DFT results

crystal & symmetry & system & theory & result \\
\hline
perovskite BaHfS$_3$ & - & temperature: 100 & Boltzmann equation in r2SCAN+rVV10 & mean lattice thermal conductivity at 100 K by the Boltzmann equation in r2SCAN 5.46 W/(m K); lattice thermal conductivity in its worst direction at 100 K by the Boltzmann equation in r2SCAN 4.94 W/(m K); ratio of the best direction's lattice thermal conductivity to the worst's at 100 K by the Boltzmann equation in r2SCAN 1.17; mean width of the phonons, as a share of their frequency, at 100 K by the Boltzmann equation in r2SCAN 1.07 %; share of the lattice thermal conductivity that is tunnelling between modes at 100 K by the Boltzmann equation in r2SCAN 3.46 % \\
Ag2ZnSiS4 & I-4 & temperature: 100 & Boltzmann equation in r2SCAN & mean lattice thermal conductivity at 100 K by the Boltzmann equation in r2SCAN 2.66 W/(m K); lattice thermal conductivity in its worst direction at 100 K by the Boltzmann equation in r2SCAN 2.42 W/(m K); ratio of the best direction's lattice thermal conductivity to the worst's at 100 K by the Boltzmann equation in r2SCAN 1.15; mean width of the phonons, as a share of their frequency, at 100 K by the Boltzmann equation in r2SCAN 1.28 % \\
K$_3$BAs$_2$ & C2/c, No. 15 & temperature: 100 & Boltzmann equation in r2SCAN & mean lattice thermal conductivity at 100 K by the Boltzmann equation in r2SCAN 2.05 W/(m K); lattice thermal conductivity in its worst direction at 100 K by the Boltzmann equation in r2SCAN 1.59 W/(m K); ratio of the best direction's lattice thermal conductivity to the worst's at 100 K by the Boltzmann equation in r2SCAN 1.61; mean width of the phonons, as a share of their frequency, at 100 K by the Boltzmann equation in r2SCAN 1.64 %; share of the lattice thermal conductivity that is tunnelling between modes at 100 K by the Boltzmann equation in r2SCAN 5.14 % \\